Within r²SCAN+rVV10, K2InTe2 [Cmc21] is found to have an imaginary part of the interband dielectric function at 3 eV of 4.0 and an imaginary part of the interband dielectric function at 5 eV of 6.4.